## BiSb₃Te₆ (No. 160), +0.5% uniaxial strain parallel to [1-100]
PBE+D3(BJ) results
E_strain: 0.123 meV atom⁻¹
longitudinal stress in uniaxial tension (+) or compression (−): 0.259 GPa

## TaRuO₄ (No. 14), +3.6% uniaxial strain parallel to [001]
MACE-MPA-0 (machine-learned potential) results
E_strain: 11.04 meV atom⁻¹
longitudinal stress in uniaxial tension (+) or compression (−): 9.411 GPa

## ordered Hg₀.₄Mg₀.₆S₀.₈Se₀.₂ (No. 160), +2% isotropic strain within the (0001) plane
SevenNet-0 (machine-learned potential) results
E_strain: 4.509 meV atom⁻¹
average in-plane normal stress (+ tensile, − compressive): 1.387 GPa

## orthorhombic BaTiO₃, -1.2% isotropic strain within the (001) plane
rigid-ion Morse (force field) results
remark: doubtful
E_strain: 4.090 meV atom⁻¹
average in-plane normal stress (+ tensile, − compressive): -4.351 GPa